r²SCAN with semicore states run on amorphous phase of InGaZnO4 (270 K/ps quench), 24 Zn atoms, non-defective cell, melt-quench realization 4 (remark: such values missed their lab check; a learned potential made the glass) finished: site-averaged absolute value of C_Q for ⁶⁷Zn (all Zn sites) = 25.7 MHz, site-averaged magnitude of the ⁶⁷Zn NMR quadrupolar coupling C_Q (17 sites with 4 O in the first coordination shell) = 25.4 MHz, site-averaged magnitude of the ⁶⁷Zn NMR quadrupolar coupling C_Q (5 sites with 5 O in the first coordination shell) = 24.1 MHz